Calculated properties

With PET-MAD-S 1.6 (machine-learned potential), we obtain for AlIn2P2As (Cm) a lowest optical phonon at the zone centre (negative if imaginary) of 65.51 cm⁻¹.
Calculations on Pt2Fe5Mn (I4/mmm) with PET-OMat-S (machine-learned potential) yield a lowest optical phonon at the zone centre (negative if imaginary) of 78.84 cm⁻¹.
With PET-OMat-S (machine-learned potential), we obtain for SnGaNi12Fe2 (I4/mmm) a lowest optical phonon at the zone centre (negative if imaginary) of 106.0 cm⁻¹.
With MACE-MPA-0 (machine-learned potential), we obtain for InGa4P3Bi2 (R3m) a lowest optical phonon at the zone centre (negative if imaginary) of 24.97 cm⁻¹.